crystal  symmetry  theory  calculated bandgap energy [eV]
Rb$_{2}$KScCl$_{6}$  Fm$\bar{3}$m, no. 225  DFT-HSE06  5.71